DFT results

At the PBEsol+D3(BJ) level, a sheet of SiP (R3m) (1 layer) shows a direction-averaged hole mass m_h (harmonic mean) of 2.675 mₑ.